DFT results

- AlInGa2Sb3As (Pm): DFT-PBEsol energy relative to the composition-weighted average of AlInGa₂Sb₄ and AlInGa₂As₄ in their Pm forms 29.64 meV per atom
- Na₄SiGeS₄O₂ (#8): DFT-PBEsol (remark: doubtful: it includes the strain energy of another functional's geometry) energy relative to the composition-weighted average of Na₄SiGeO₆ and Na₄SiGeS₆ in their Cm forms -40.91 meV per atom